Relaxed structures from a DFT study of interstitial H in amorphous In-Sn-Zn oxide (In:Sn:Zn = 3:1:2)

They can include metastable forms and reference structures, such as a clean host or a free molecule. Learned potentials proposed many of the starting structures, and made any amorphous part.

A periodic cell (HIn30O85Sn10Zn20, charge +1), relaxed in r2SCAN:
146
Lattice="12.3148 0 0 0 12.3148 0 0 0 12.3148" pbc="T T T"
O 5.718 6.758 0.04
O 11.062 11.577 0.147
In 3.469 3.87 0.167
O 3.571 8.182 0.219
In 3.031 10.322 0.199
In 7.77 2.562 0.363
Zn 11.449 2.699 0.502
Zn 1.874 1.428 0.55
O 2.049 5.292 0.59
O 1.542 11.78 0.569
O 10.167 8.431 0.686
Zn 6.682 10.995 0.793
O 6.189 1.303 0.93
In 9.872 5.389 0.917
O 11.869 4.586 0.968
O 8.181 6.606 0.979
Sn 6.597 5.343 1.143
Zn 2.208 7.142 1.072
O 6.72 9.051 1.073
O 8.952 0.954 1.286
O 4.975 4.156 1.504
Sn 11.81 8.04 1.633
Zn 8.552 8.339 1.81
In 5.049 8.086 1.862
O 11.673 1.521 2.008
O 2.14 2.752 2.053
O 7.944 4.075 2.054
In 12.27 11.828 2.061
O 3.08 9.784 2.238
In 1.03 4.59 2.446
O 10.699 6.609 2.562
O 12.001 9.806 2.613
O 1.157 7.58 2.688
O 6.323 11.383 2.776
O 5.794 6.325 2.891
In 6.155 1.201 2.998
Sn 9.921 1.318 3.023
O 8.811 9.732 3.014
In 4.362 10.908 3.359
In 4.492 4.638 3.476
O 2.652 5.448 3.528
O 1.413 12.009 3.6
O 4.237 0.636 3.838
In 2.334 1.599 3.763
O 10.158 3.131 3.776
O 5.201 8.901 3.892
In 1.602 9.437 3.874
O 10.868 12.127 3.937
O 8.068 1.39 4.017
O 5.885 3.081 3.977
In 8.146 3.8 4.116
In 7.166 9.94 4.291
In 10.413 10.09 4.282
O 0.149 4.849 4.393
In 10.854 6.228 4.62
Zn 6.069 6.893 4.916
O 3.147 10.594 5.056
O 0.704 1.912 5.181
O 3.362 3.011 5.189
O 9.118 5.31 5.244
O 7.518 8.032 5.226
In 1.811 6.128 5.304
O 10.436 8.162 5.306
O 0.098 10.024 5.308
Zn 11.399 3.166 5.372
O 2.547 8.076 5.358
O 5.092 5.232 5.504
In 0.403 12.123 5.571
O 8.764 10.464 5.702
O 5.681 10.731 5.88
Zn 4.023 12.244 5.909
Zn 8.197 1.616 5.96
Sn 5.313 3.182 6.006
O 7.317 3.424 6.135
Sn 4.164 9.193 6.077
O 0.049 6.66 6.43
O 9.845 2.607 6.562
In 1.881 2.99 6.627
Sn 8.89 8.594 6.595
Zn 12.132 8.605 6.689
O 5.106 1.284 6.755
O 5.13 7.609 6.795
O 2.181 0.092 6.875
O 0.039 3.694 7.173
In 8.819 4.615 7.207
Zn 7.038 11.253 7.22
O 11.264 12.019 7.17
O 2.373 5.245 7.296
Zn 4.393 5.773 7.359
O 8.01 0.648 7.592
O 8.468 6.904 7.814
O 4.802 3.734 7.931
O 10.456 9.008 7.94
O 7.609 9.482 7.946
O 3.707 9.865 7.978
In 10.03 1.142 8.069
Sn 0.111 5.457 8.124
O 0.786 9.747 8.164
In 6.567 7.762 8.426
O 10.431 5.206 8.475
Sn 2.184 11.195 8.527
In 4.252 1.688 8.66
O 2.34 2.584 8.651
Sn 11.345 10.708 8.724
H 3.057 7.999 8.867
O 8.01 3.939 9.03
O 5.543 6.1 9.053
O 12.148 7.113 9.244
Zn 2.733 4.511 9.267
O 6.561 11.474 9.28
Zn 7.2 1 9.394
O 0.565 12.217 9.432
O 3.644 12.218 9.449
In 10.011 7.175 9.458
O 2.725 7.351 9.52
O 10.83 2.312 9.555
O 9.774 11.699 9.632
In 0.563 2.259 9.699
In 6.061 4.167 9.824
Zn 8.091 10.318 9.765
O 0.816 4.548 9.907
In 4.838 10.518 9.903
O 5.693 2.025 10.115
In 9.71 3.96 10.238
O 5.689 8.622 10.216
In 0.995 8.502 10.252
O 8.661 8.469 10.483
O 11.653 9.805 10.517
O 2.424 10.075 10.497
O 4.007 4.795 10.662
In 4.379 6.967 10.792
O 8.37 1.507 10.869
O 10.414 5.805 11.145
Zn 0.325 11.86 11.32
Zn 0.21 5.556 11.591
Zn 10.043 9.621 11.603
Sn 9.445 0.123 11.744
O 0.364 1.746 11.669
O 6.961 4.266 11.749
Zn 7.179 8.059 11.727
Zn 4.952 0.969 11.771
O 3.329 1.975 11.759
O 8.248 10.86 11.829
O 4.89 11.257 12.01
O 0.562 7.556 12.21
O 9.709 3.42 12.285

A periodic cell (HIn30O85Sn10Zn20, charge +1), relaxed in HSE06:
146
Lattice="12.3148 0 0 0 12.3148 0 0 0 12.3148" pbc="T T T"
O 5.768 6.741 0.011
In 3.481 3.899 0.148
O 11.051 11.582 0.132
In 3.02 10.342 0.221
O 3.626 8.194 0.276
In 7.776 2.555 0.362
Zn 11.432 2.707 0.513
Zn 1.86 1.461 0.569
O 2.062 5.297 0.609
O 1.53 11.812 0.583
O 10.197 8.395 0.673
Zn 6.688 10.989 0.8
O 6.192 1.306 0.938
In 9.923 5.429 0.869
O 11.887 4.591 0.964
O 8.204 6.545 1.022
O 6.776 9.04 1.028
Sn 6.611 5.312 1.136
Zn 2.229 7.156 1.084
O 8.95 0.953 1.269
O 4.951 4.194 1.498
Sn 11.833 8.049 1.641
In 5.137 8.059 1.821
Zn 8.58 8.316 1.792
O 11.633 1.498 1.993
O 2.102 2.742 2.103
O 7.872 4.002 2.071
In 12.274 11.831 2.079
O 3.001 9.878 2.249
In 1.039 4.589 2.453
O 10.734 6.615 2.552
O 11.99 9.811 2.606
O 1.171 7.607 2.694
O 6.319 11.382 2.781
O 5.816 6.307 2.875
In 6.133 1.196 2.998
Sn 9.895 1.293 3.014
O 8.809 9.689 3.029
In 4.371 10.877 3.362
In 4.501 4.649 3.472
O 2.652 5.421 3.56
O 1.376 12.034 3.642
O 4.224 0.607 3.84
In 2.329 1.593 3.797
O 10.145 3.085 3.787
O 5.236 8.898 3.791
In 1.6 9.448 3.878
O 10.831 12.109 3.91
O 8.047 1.385 4.01
O 5.838 3.059 3.984
In 8.15 3.778 4.11
In 7.163 9.914 4.281
In 10.404 10.085 4.277
O 0.139 4.877 4.377
In 10.843 6.233 4.606
Zn 6.051 6.907 4.896
O 3.156 10.569 5.051
O 0.708 1.902 5.229
O 3.352 2.986 5.221
O 9.139 5.275 5.237
O 7.503 8.03 5.246
In 1.798 6.144 5.301
O 10.422 8.155 5.302
O 0.088 10.024 5.299
Zn 11.391 3.147 5.373
O 2.547 8.08 5.367
O 5.097 5.225 5.495
In 0.419 12.111 5.605
O 8.749 10.449 5.689
O 5.655 10.688 5.89
Zn 4.024 12.241 5.9
Zn 8.19 1.615 5.963
Sn 5.304 3.178 5.999
O 7.308 3.425 6.113
Sn 4.119 9.204 6.139
O 0.057 6.671 6.431
O 9.835 2.6 6.58
In 1.871 3.032 6.631
Sn 8.889 8.595 6.589
Zn 12.124 8.614 6.691
O 5.1 1.289 6.757
O 5.116 7.621 6.785
O 2.191 0.034 6.889
O 0.039 3.737 7.154
In 8.83 4.595 7.196
Zn 7.037 11.234 7.214
O 11.273 12.022 7.189
O 2.377 5.261 7.29
Zn 4.401 5.769 7.342
O 8.015 0.635 7.593
O 8.473 6.919 7.806
O 4.802 3.73 7.921
O 10.455 9.028 7.923
O 7.612 9.47 7.941
O 3.684 9.847 8.025
In 10.027 1.131 8.071
Sn 0.1 5.476 8.117
O 0.785 9.764 8.179
In 6.564 7.755 8.396
O 10.428 5.223 8.458
In 4.24 1.685 8.645
O 2.327 2.577 8.642
Sn 2.177 11.197 8.562
Sn 11.348 10.709 8.732
H 3.066 8.049 8.93
O 8.019 3.972 9.031
O 5.553 6.1 9.044
O 12.151 7.127 9.232
Zn 2.731 4.514 9.252
O 6.561 11.456 9.281
Zn 7.195 0.981 9.402
In 10.017 7.182 9.435
O 0.567 12.224 9.443
O 3.654 12.213 9.443
O 10.836 2.334 9.52
O 2.739 7.392 9.571
O 9.785 11.7 9.63
In 0.558 2.272 9.699
Zn 8.108 10.312 9.749
In 6.066 4.163 9.809
O 0.818 4.562 9.884
In 4.845 10.524 9.923
O 5.681 2.026 10.088
In 9.721 3.969 10.225
O 5.692 8.62 10.191
In 0.983 8.511 10.263
O 8.69 8.466 10.471
O 11.644 9.795 10.505
O 2.401 10.087 10.536
O 4.006 4.812 10.649
In 4.405 6.97 10.791
O 8.379 1.496 10.873
O 10.434 5.806 11.114
Zn 0.323 11.899 11.335
Zn 0.245 5.558 11.593
Zn 10.053 9.622 11.618
Sn 9.436 0.111 11.744
O 0.362 1.781 11.662
O 6.929 4.232 11.747
Zn 7.187 8.069 11.678
Zn 4.947 0.985 11.784
O 3.332 2.001 11.798
O 8.255 10.856 11.82
O 4.879 11.253 12.012
O 0.583 7.568 12.222
O 9.697 3.454 12.276

A periodic cell (HIn30O85Sn10Zn20, charge +1), relaxed in r2SCAN:
146
Lattice="12.3148 0 0 0 12.3148 0 0 0 12.3148" pbc="T T T"
O 5.669 6.701 0.108
O 11.049 11.541 0.118
In 2.977 10.32 0.217
In 7.783 2.564 0.345
In 3.552 3.864 0.259
O 3.592 8.234 0.32
Zn 1.847 1.479 0.536
Zn 11.466 2.744 0.477
O 1.525 11.823 0.526
O 2.099 5.282 0.622
O 10.158 8.44 0.681
Zn 6.644 10.953 0.775
O 6.216 1.314 0.95
In 9.841 5.368 0.947
O 11.864 4.628 0.971
O 8.156 6.589 0.971
Zn 2.199 7.146 1.04
O 6.731 9.017 1.08
O 8.974 0.973 1.248
Sn 6.596 5.304 1.241
Sn 11.8 8.011 1.62
O 5.004 4.093 1.675
Zn 8.557 8.326 1.803
In 5.081 8.026 1.883
O 11.688 1.506 1.95
In 0.003 11.825 2.044
O 2.123 2.762 2.064
O 8 4.054 2.116
O 2.912 9.903 2.264
In 1.081 4.642 2.433
O 10.623 6.654 2.584
O 11.993 9.806 2.581
O 1.13 7.54 2.696
O 6.28 11.366 2.74
In 6.207 1.172 3.013
Sn 9.956 1.326 2.97
O 5.83 6.302 2.986
O 8.791 9.736 3.002
In 4.302 10.934 3.33
O 2.716 5.423 3.59
O 1.383 12.08 3.622
In 4.547 4.564 3.668
O 4.262 0.654 3.85
In 2.38 1.639 3.787
O 10.196 3.129 3.756
O 5.144 8.931 3.838
In 1.572 9.447 3.881
O 8.156 1.212 4.005
O 10.846 12.153 3.981
O 6.041 2.999 4.099
In 8.192 3.678 4.22
In 7.11 9.966 4.226
In 10.445 10.067 4.192
O 0.137 4.906 4.333
In 10.817 6.274 4.635
Zn 6.12 6.892 4.961
O 3.122 10.634 5.055
O 0.801 1.976 5.209
O 3.518 3.007 5.231
Zn 11.514 3.197 5.243
O 9.143 5.279 5.291
In 1.78 6.184 5.275
O 7.505 8.143 5.251
O 10.356 8.23 5.328
O 0.069 10.05 5.29
O 2.502 8.126 5.352
O 5.322 5.156 5.613
O 8.785 10.647 5.598
In 0.38 12.17 5.587
Zn 8.745 0.3 5.689
O 5.677 10.733 5.811
Zn 3.961 12.28 5.925
Sn 5.533 3.056 6.134
Sn 4.132 9.219 6.054
O 9.934 1.973 6.261
H 9.108 2.506 6.328
O 7.553 3.361 6.275
O 12.296 6.694 6.364
In 1.959 3.159 6.63
Sn 8.842 8.759 6.616
O 5.098 7.616 6.726
Zn 12.104 8.634 6.676
O 2.132 0.1 6.882
O 5.1 1.192 6.894
O 12.299 3.744 7.059
O 2.383 5.286 7.192
O 11.213 11.963 7.189
In 8.5 4.999 7.276
Zn 4.392 5.699 7.369
Zn 6.661 11.353 7.364
O 7.978 0.552 7.575
O 8.353 7.059 7.834
O 10.404 9.059 7.938
O 7.522 9.595 7.925
O 3.807 10.029 7.919
O 4.891 3.694 7.956
Sn 12.278 5.469 8.054
O 0.823 9.722 8.137
In 9.934 1.021 8.196
O 10.291 5.271 8.411
In 6.424 7.87 8.414
Sn 2.193 11.202 8.508
O 2.298 2.713 8.652
In 4.157 1.766 8.771
Sn 11.395 10.677 8.756
O 5.497 6.136 9.043
O 7.937 4.078 9.086
O 12.076 7.149 9.127
Zn 7.147 1.014 9.381
O 10.802 2.394 9.415
O 6.467 11.489 9.373
O 0.542 12.189 9.422
Zn 2.54 4.944 9.516
In 9.985 7.242 9.487
O 3.559 12.265 9.519
In 0.535 2.316 9.642
O 9.799 11.65 9.685
Zn 8.027 10.328 9.796
In 5.998 4.188 9.891
O 0.62 4.561 9.873
O 2.539 6.919 9.864
In 4.739 10.52 9.982
O 5.686 2.017 10.164
In 9.685 4.005 10.203
In 1.094 8.395 10.16
O 5.664 8.635 10.268
O 8.639 8.507 10.501
O 11.71 9.699 10.493
O 2.514 9.994 10.469
O 4.052 4.713 10.721
O 8.402 1.511 10.815
In 4.338 6.98 10.831
O 10.37 5.84 11.136
Zn 0.299 11.942 11.31
O 0.338 1.772 11.611
Zn 0.134 5.605 11.574
Zn 10.102 9.63 11.594
Sn 9.42 0.105 11.745
Zn 4.956 0.962 11.815
O 3.348 1.984 11.814
O 6.913 4.255 11.824
Zn 7.172 8.001 11.751
O 8.2 10.873 11.832
O 4.847 11.259 12.073
O 9.715 3.434 12.247
O 0.538 7.533 12.216

A periodic cell (HIn30O85Sn10Zn20, charge +1), relaxed in HSE06:
146
Lattice="12.3148 0 0 0 12.3148 0 0 0 12.3148" pbc="T T T"
O 5.7 6.688 0.088
O 11.049 11.548 0.082
In 3.571 3.903 0.233
In 2.978 10.338 0.231
In 7.792 2.562 0.354
O 3.625 8.249 0.366
Zn 11.452 2.746 0.489
O 1.527 11.855 0.535
Zn 1.851 1.515 0.559
O 2.116 5.286 0.653
O 10.174 8.42 0.683
Zn 6.645 10.942 0.779
In 9.878 5.397 0.91
O 6.227 1.317 0.966
O 11.879 4.628 0.966
O 8.17 6.549 0.992
Zn 2.208 7.159 1.046
O 6.769 9.004 1.05
O 8.984 0.974 1.231
Sn 6.605 5.281 1.24
Sn 11.814 8.025 1.627
O 4.984 4.121 1.674
Zn 8.573 8.315 1.797
O 11.657 1.47 1.933
In 5.139 8.011 1.857
O 2.084 2.752 2.117
O 7.957 4.01 2.13
In 0.025 11.823 2.055
O 2.864 9.981 2.268
In 1.089 4.636 2.441
O 10.658 6.653 2.573
O 11.974 9.82 2.573
O 1.141 7.583 2.7
O 6.274 11.363 2.751
In 6.189 1.166 3.02
Sn 9.939 1.3 2.963
O 5.839 6.293 2.966
O 8.783 9.709 3.023
In 4.309 10.91 3.338
O 2.708 5.406 3.623
In 4.546 4.57 3.663
O 1.352 12.101 3.655
In 2.375 1.634 3.82
O 10.185 3.086 3.758
O 5.168 8.925 3.778
O 4.249 0.632 3.853
In 1.576 9.445 3.888
O 8.142 1.204 3.993
O 10.809 12.145 3.988
O 6.019 2.988 4.106
In 8.193 3.653 4.221
In 7.103 9.951 4.23
In 10.437 10.064 4.189
O 0.129 4.918 4.32
In 10.813 6.274 4.622
Zn 6.094 6.915 4.936
O 3.129 10.605 5.045
O 0.806 1.968 5.247
O 3.507 3.005 5.246
Zn 11.519 3.19 5.231
O 9.174 5.244 5.288
In 1.776 6.187 5.284
O 7.496 8.142 5.259
O 10.345 8.223 5.314
O 0.065 10.043 5.276
O 2.502 8.121 5.365
O 5.312 5.16 5.595
O 8.768 10.636 5.597
In 0.384 12.157 5.609
Zn 8.759 0.296 5.681
O 5.653 10.703 5.829
Zn 3.967 12.27 5.924
Sn 5.521 3.064 6.128
Sn 4.098 9.224 6.104
O 9.917 1.969 6.278
H 9.094 2.497 6.348
O 7.535 3.385 6.268
O 12.299 6.696 6.356
In 1.956 3.176 6.635
Sn 8.842 8.75 6.604
O 5.093 7.632 6.724
Zn 12.099 8.64 6.673
O 2.135 0.04 6.878
O 5.091 1.21 6.886
O 12.307 3.774 7.048
O 2.387 5.296 7.208
O 11.224 11.956 7.206
In 8.509 5.004 7.267
Zn 4.411 5.699 7.352
Zn 6.687 11.328 7.361
O 7.992 0.539 7.583
O 8.356 7.057 7.815
O 4.889 3.696 7.947
O 10.404 9.063 7.914
O 7.534 9.574 7.921
O 3.775 10.01 7.949
Sn 12.264 5.48 8.04
In 9.945 1.007 8.198
O 0.821 9.725 8.155
O 10.291 5.286 8.407
In 6.431 7.862 8.399
Sn 2.179 11.203 8.528
O 2.276 2.643 8.619
In 4.153 1.76 8.752
Sn 11.393 10.667 8.767
O 5.503 6.141 9.038
O 7.939 4.116 9.09
O 12.092 7.145 9.117
Zn 7.142 0.993 9.389
O 10.801 2.409 9.397
O 6.464 11.467 9.371
O 0.531 12.159 9.434
Zn 2.545 5.026 9.494
In 10.009 7.261 9.475
O 3.563 12.258 9.503
In 0.528 2.369 9.64
O 9.806 11.65 9.682
O 0.643 4.583 9.846
Zn 8.033 10.315 9.79
In 5.996 4.187 9.881
O 2.552 6.968 9.911
In 4.732 10.523 9.988
O 5.673 2.018 10.139
In 9.683 4.015 10.192
In 1.085 8.413 10.165
O 5.661 8.639 10.243
O 8.648 8.488 10.486
O 11.659 9.63 10.459
O 2.505 10.002 10.502
O 4.051 4.736 10.7
O 8.402 1.499 10.825
In 4.362 7.001 10.832
O 10.388 5.84 11.114
Zn 0.305 12.026 11.326
O 0.353 1.818 11.6
Zn 0.145 5.618 11.572
Zn 10.097 9.633 11.614
Sn 9.413 0.096 11.74
Zn 7.189 7.984 11.727
Zn 4.962 0.98 11.829
O 6.88 4.223 11.831
O 8.214 10.864 11.83
O 3.365 2.014 11.861
O 4.843 11.261 12.07
O 9.706 3.461 12.237
O 0.545 7.54 12.233

A periodic cell (HIn30O85Sn10Zn20, charge +1), relaxed in r2SCAN:
146
Lattice="12.3148 0 0 0 12.3148 0 0 0 12.3148" pbc="T T T"
O 5.732 6.78 0.045
In 3.464 3.882 0.159
O 3.581 8.203 0.216
In 3.035 10.334 0.205
O 11.066 11.565 0.152
In 7.776 2.574 0.381
Zn 11.434 2.708 0.547
Zn 1.875 1.43 0.568
O 2.053 5.303 0.604
O 1.544 11.782 0.573
O 10.165 8.433 0.683
Zn 6.681 11.011 0.811
In 9.887 5.416 0.91
O 6.192 1.319 0.956
O 11.876 4.598 0.971
O 8.189 6.608 1.001
Zn 2.215 7.157 1.048
Sn 6.599 5.359 1.148
O 6.715 9.067 1.079
O 8.955 0.958 1.303
O 4.967 4.184 1.496
Sn 11.815 8.043 1.621
Zn 8.548 8.344 1.81
In 5.043 8.111 1.874
O 11.661 1.516 2.038
O 2.136 2.763 2.059
O 7.903 4.067 2.079
In 12.264 11.823 2.053
O 3.091 9.774 2.248
In 1.028 4.608 2.458
O 10.709 6.622 2.565
O 11.996 9.8 2.612
O 1.166 7.577 2.663
O 6.3 11.396 2.793
O 5.789 6.35 2.901
In 6.14 1.22 3.023
O 8.785 9.742 3.007
Sn 9.909 1.319 3.052
In 4.335 10.924 3.38
In 4.493 4.675 3.463
O 2.641 5.434 3.563
O 1.42 11.997 3.579
In 2.313 1.607 3.763
O 10.139 3.138 3.783
O 4.222 0.649 3.861
O 5.184 8.919 3.92
In 1.608 9.394 3.879
O 10.851 12.103 3.94
O 8.046 1.412 4.044
O 5.819 3.094 4.006
In 8.135 3.818 4.133
In 7.151 9.954 4.302
In 10.398 10.06 4.261
O 0.135 4.833 4.395
In 10.867 6.23 4.625
Zn 6.04 6.913 4.942
O 0.606 1.855 5.117
O 3.124 10.617 5.094
O 9.118 5.327 5.247
O 7.502 8.042 5.238
O 3.274 2.969 5.293
O 10.425 8.159 5.304
O 0.095 9.992 5.297
Zn 11.406 3.208 5.374
In 1.843 6.056 5.375
O 2.559 8.051 5.361
O 5.017 5.264 5.524
In 0.335 12.085 5.505
O 8.763 10.467 5.697
O 5.672 10.759 5.895
Zn 4.06 12.263 5.913
Zn 8.16 1.668 5.993
Sn 5.25 3.22 6.029
O 7.274 3.47 6.144
Sn 4.149 9.204 6.088
O 0.044 6.645 6.41
O 9.836 2.646 6.57
Sn 8.89 8.601 6.594
In 1.811 2.564 6.71
Zn 12.139 8.586 6.698
O 5.105 1.312 6.788
O 5.138 7.645 6.83
O 2.137 0.213 6.87
O 0.126 3.662 7.166
In 8.829 4.638 7.212
Zn 7.044 11.273 7.228
O 11.258 12.034 7.162
O 2.358 5.395 7.422
Zn 4.37 5.837 7.407
O 8.019 0.668 7.608
O 8.485 6.914 7.819
O 10.467 9.013 7.933
O 4.789 3.766 7.973
O 7.624 9.503 7.951
O 3.687 9.919 7.976
In 10.044 1.171 8.065
Sn 0.178 5.442 8.115
O 0.788 9.794 8.142
In 6.592 7.784 8.45
O 10.477 5.203 8.46
Sn 2.169 11.248 8.531
In 4.296 1.717 8.711
O 2.36 2.562 8.738
Sn 11.337 10.723 8.715
H 3.093 8.087 8.894
O 8.026 3.964 9.04
O 5.566 6.127 9.075
Zn 2.767 4.502 9.234
O 12.182 7.122 9.216
O 6.56 11.493 9.284
Zn 7.224 1.009 9.418
In 10.045 7.177 9.44
O 0.554 12.249 9.436
O 3.647 12.242 9.446
O 2.761 7.434 9.541
O 10.836 2.325 9.566
O 9.775 11.709 9.636
In 0.565 2.3 9.776
In 6.081 4.195 9.84
Zn 8.095 10.335 9.772
O 0.832 4.546 9.933
In 4.833 10.543 9.907
O 5.728 2.046 10.159
In 9.729 3.979 10.242
In 1.004 8.519 10.241
O 5.696 8.655 10.224
O 8.666 8.469 10.473
O 11.657 9.816 10.506
O 2.4 10.125 10.504
O 4.012 4.813 10.665
In 4.391 6.982 10.799
O 8.387 1.515 10.894
O 10.431 5.824 11.139
Zn 0.332 11.839 11.318
Zn 0.229 5.561 11.593
Zn 10.045 9.613 11.59
O 0.343 1.74 11.719
Zn 7.177 8.091 11.725
Sn 9.451 0.123 11.764
Zn 4.958 0.985 11.804
O 3.327 1.979 11.771
O 6.975 4.282 11.761
O 8.245 10.865 11.835
O 4.89 11.275 12.018
O 0.565 7.567 12.195
O 9.707 3.446 12.3

A periodic cell (HIn30O85Sn10Zn20, charge +1), relaxed in HSE06:
146
Lattice="12.3148 0 0 0 12.3148 0 0 0 12.3148" pbc="T T T"
O 5.807 6.766 0.012
In 3.473 3.915 0.132
O 11.065 11.567 0.13
In 3.025 10.349 0.223
O 3.644 8.206 0.277
In 7.785 2.559 0.383
Zn 1.865 1.469 0.592
Zn 11.408 2.712 0.56
O 2.066 5.31 0.626
O 1.54 11.818 0.583
O 10.192 8.374 0.667
Zn 6.687 11.017 0.822
In 9.959 5.472 0.855
O 6.201 1.301 0.962
O 11.901 4.594 0.962
O 6.771 9.062 1.034
Sn 6.615 5.32 1.145
O 8.224 6.518 1.119
Zn 2.241 7.171 1.071
O 8.958 0.945 1.291
O 4.933 4.231 1.485
Sn 11.846 8.06 1.627
In 5.137 8.082 1.836
Zn 8.569 8.317 1.79
O 11.617 1.485 2.022
O 2.095 2.749 2.115
O 7.782 3.951 2.111
In 12.27 11.825 2.058
O 3.015 9.872 2.254
In 1.03 4.597 2.472
O 10.783 6.62 2.557
O 11.968 9.814 2.599
O 1.192 7.629 2.67
O 6.303 11.399 2.801
O 5.802 6.33 2.89
In 6.121 1.223 3.023
Sn 9.882 1.291 3.05
O 8.781 9.702 3.014
In 4.352 10.895 3.38
In 4.494 4.685 3.456
O 2.633 5.407 3.595
O 1.38 12.013 3.612
In 2.307 1.593 3.798
O 10.127 3.095 3.784
O 5.219 8.916 3.818
O 4.209 0.618 3.858
In 1.613 9.419 3.884
O 10.818 12.091 3.941
O 8.025 1.407 4.042
O 5.739 3.065 4.017
In 8.151 3.801 4.13
In 10.386 10.051 4.248
In 7.15 9.93 4.291
O 0.121 4.842 4.388
In 10.868 6.237 4.614
Zn 6.017 6.928 4.918
O 0.586 1.836 5.147
O 3.135 10.603 5.09
O 9.147 5.296 5.239
O 3.248 2.923 5.341
O 7.486 8.039 5.254
O 10.409 8.154 5.293
O 0.085 9.989 5.282
Zn 11.402 3.204 5.371
In 1.84 6.07 5.381
O 2.566 8.06 5.368
O 5.006 5.257 5.518
In 0.305 12.076 5.514
O 8.749 10.451 5.679
O 5.651 10.718 5.9
Zn 4.061 12.27 5.899
Zn 8.147 1.675 6.002
Sn 5.229 3.216 6.024
O 7.26 3.478 6.113
Sn 4.107 9.219 6.146
O 0.049 6.651 6.4
O 9.827 2.646 6.585
Sn 8.888 8.602 6.582
In 1.785 2.523 6.731
Zn 12.131 8.595 6.695
O 5.103 1.316 6.794
O 5.126 7.663 6.821
O 2.126 0.194 6.882
O 0.147 3.683 7.168
In 8.841 4.628 7.202
Zn 7.04 11.257 7.222
O 11.257 12.036 7.183
O 2.357 5.444 7.43
Zn 4.378 5.84 7.393
O 8.026 0.659 7.612
O 8.492 6.927 7.806
O 10.466 9.03 7.91
O 7.629 9.492 7.942
O 4.786 3.765 7.966
O 3.66 9.918 8.009
In 10.042 1.167 8.066
Sn 0.184 5.457 8.104
O 0.786 9.818 8.149
O 10.485 5.221 8.439
In 6.593 7.779 8.418
Sn 2.154 11.262 8.552
In 4.29 1.716 8.701
O 2.352 2.554 8.747
Sn 11.338 10.72 8.725
O 8.037 4.002 9.04
H 3.103 8.118 8.957
O 5.581 6.129 9.068
Zn 2.774 4.506 9.209
O 12.195 7.136 9.194
O 6.556 11.475 9.282
Zn 7.222 0.988 9.429
In 10.062 7.187 9.408
O 3.648 12.241 9.436
O 0.548 12.252 9.445
O 10.836 2.348 9.541
O 2.777 7.465 9.6
O 9.782 11.707 9.635
Zn 8.114 10.334 9.749
In 0.554 2.343 9.78
In 6.089 4.194 9.829
O 0.841 4.563 9.919
In 4.829 10.553 9.921
O 5.722 2.047 10.134
In 9.738 3.995 10.232
In 0.996 8.528 10.25
O 5.692 8.658 10.194
O 8.691 8.463 10.453
O 11.635 9.781 10.483
O 2.388 10.129 10.537
O 4.016 4.832 10.65
In 4.423 6.983 10.806
O 8.398 1.498 10.903
O 10.454 5.83 11.103
Zn 0.337 11.915 11.334
Zn 0.285 5.561 11.603
Zn 10.052 9.594 11.601
O 0.344 1.78 11.713
Zn 7.165 8.139 11.657
Sn 9.444 0.101 11.765
Zn 4.953 0.999 11.817
O 3.333 2.007 11.813
O 6.947 4.243 11.763
O 8.253 10.852 11.827
O 4.878 11.271 12.016
O 0.594 7.581 12.209
O 9.692 3.488 12.298
